| crystal | space group | theory | calculated bandgap energy [eV] |
|---|---|---|---|
| C$_{10}$H$_{10}$CuN$_2$S$_8$ | P$\bar{1}$, no. 2 | HISS+SOC | 0.0 |
| GePb$_3$Sc$_2$ | Pm, no. 6 | DFT-HSE06 | 0.0 |